## PdPt3Si4 [Pm], neutral platinum-site vacancy (V_{Pt}) (site 1 of 3), 32 atoms/cell
r2SCAN meta-GGA results
density of states within about 0.4 eV of the Fermi level: 0.226 states/eV per atom

## Au2CuSn3 [P-3m1], Sb substituting for Sn (site 1 of 3), 5.56% Sb
RPBE results
density of states within about 0.4 eV of the Fermi level: 0.366 states/eV per atom